Simulation summary

formula, symmetry, case, method, result, experimental value
Y2Ga2AlN5, R-3m, -, DFT (PBEsol), hole mass (harmonic mean over directions) 0.460 m_e, -
Ga2B3N3P2, Cm, -, DFT (PBE), hole mass (harmonic mean over directions) 0.366 m_e, -
HgMg4S5, R3m, -, DFT (PBEsol), hole mass (harmonic mean over directions) 0.448 m_e; shear modulus (Hill average) 17.34 GPa; Young's modulus (Hill average) 47.34 GPa; elastic constant C11 84.27 GPa; elastic constant C12 51.30 GPa, -
w-BN, P6_3mc, -, DFT (PBEsol), hole mass (harmonic mean over directions) 0.690 m_e, -
4H-SiC, -, -, DFT (PBE), hole mass (harmonic mean over directions) 0.612 m_e, "hole mass 1 m_e (4H, 300 K)"
PbZrO3, Pm-3m, with the lattice vectors of PbTiO3, PBE+U, hole mass (harmonic mean over directions) 0.386 m_e, -
ScInN2, I4_1/amd, -, LDA (VWN), hole mass (harmonic mean over directions) 0.551 m_e, -
Bi2Sc2SeTe5, -, sheet, DFT (PBEsol), hole mass (harmonic mean over directions) 0.265 m_e, -